Q: What does r2SCAN+rVV10 give for a substrate-free HfO2 film with a thickness of 12 cation layers, cut parallel to the (011) plane of the polar Pca21 crystal (uncapped clean surfaces, c-axis polar) (remark: this method missed its lab check; it may have no barrier to the lower form; only metastable)?
A: The Δd_1,2/d_bulk (cation layers counted from the positive-polarization face) is -5.9 %, the Δd_2,3/d_bulk (cation layers counted from the positive-polarization face) is 10.4 %, the Δd_3,4/d_bulk (cation layers counted from the positive-polarization face) is -14.6 %, the Δd_4,5/d_bulk (cation layers counted from the positive-polarization face) is 7.8 %, the Δd_5,6/d_bulk (cation layers counted from the positive-polarization face) is -1.7 % and the Δd_6,7/d_bulk (cation layers counted from the positive-polarization face) is 2.6 %.

Task: estimate the r2SCAN+rVV10 result for a substrate-free Hf0.5Zr0.5O2 film with a thickness of 5 cation layers, cut parallel to the (111) plane of the polar Pca21 crystal (polar axis c, Hf and Zr in alternate planes, with 1 × (O replaced by N on the positive face and H⁺ added on the negative face) per 45 Å² cell) (remark: not checked against measurements).
Answer: Δd_1,2/d_bulk (cation layers counted from the positive-polarization face) -1.4 %, Δd_2,3/d_bulk (cation layers counted from the positive-polarization face) 0.0 %, Δd_3,4/d_bulk (cation layers counted from the positive-polarization face) 0.1 % and Δd_4,5/d_bulk (cation layers counted from the positive-polarization face) -0.4 %

Q: What does r2SCAN+rVV10 give for a substrate-free ZrO2 film with a thickness of 8 cation layers, cut parallel to the (100) plane of the polar Pca21 crystal (polar axis along c, 2 O per surface replaced by 2 F each, per 26 Å² cell) (remark: not checked against measurements)?
A: The interlayer relaxation between cation layers 1 and 2 relative to the bulk (numbered from the surface, averaged over both faces) is 1.0 %, the interlayer relaxation between cation layers 2 and 3 relative to the bulk (numbered from the surface, averaged over both faces) is -0.1 %, the interlayer relaxation between cation layers 3 and 4 relative to the bulk (numbered from the surface, averaged over both faces) is -0.1 % and the interlayer relaxation between cation layers 4 and 5 relative to the bulk (numbered from the surface, averaged over both faces) is -0.1 %.